First-principles data

α-In₂Se₃-type Ga₂S₃ monolayer, at -2% biaxial strain, in a form with sixfold metals and the middle anion centred (AbCaB), on the polar form's lattice
functional: LDA
remark: not checked against measurements
relative energy (polar phase set to zero): 236.90 meV per 5-atom cell

α-In₂Se₃-type Ga₂Se₃ monolayer, at +2% biaxial strain, in a form with sixfold metals and the middle anion centred (AbCaB), on the polar form's lattice
functional: PBEsol
remark: not checked against measurements
relative energy (polar phase set to zero): 441.48 meV per 5-atom cell

monolayer of In₂Se₃ based on the α-In₂Se₃ structure, at -2% biaxial strain, in a form that is polar, but stacked as AbBaC, on the polar form's lattice
functional: LDA
remark: not checked against measurements
relative energy (polar phase set to zero): 15.00 meV per 5-atom cell